Calculated properties

| Compound | System | Theory | Remark | TS energy referenced to the separated reactants, neutral site and gas-phase HCl [eV] |
|---|---|---|---|---|
| unbroken Si-O bond near the SiO₂-on-Si(001) interface | 0.7 Å into the amorphous SiO2 from interface 1, total charge 0, reaction: among the atoms of Si-O + HCl, a step that breaks Cl-H and forms Si-Cl and O-H | DFT-r2SCAN | one path at one site in one model; a more direct path may be much lower; not checked against measurements | 1.49 |
| regular Al–O bond near the Al₂O₃/As-terminated In₀.₅Ga₀.₅As(001) interface | 1.0 Å into the amorphous Al2O3 from interface 1, the upper As-terminated (001) face of In0.5Ga0.5As against Al2O3, total charge 0, reaction: Al-O + HCl → Al-Cl + H-O | RPBE | one path at one site in one model; the bonds that change differ from those named; an end point may not be fully relaxed; more than one step, with one saddle converged; not checked against measurements | 2.69 |
| O vacancy near the interface of SiO₂ on a Si₀.₇₅Ge₀.₂₅(001) layer strained to the Si lattice | 5.7 Å into the amorphous SiO2 from interface 1, total charge 0, reaction: Si-Si + HCl → Si-Cl + H-Si | DFT-r2SCAN | one path at one site in one model; an end point may not be fully relaxed; may include a change elsewhere in the stack; more than one step, with one saddle converged; not checked against measurements | 1.36 |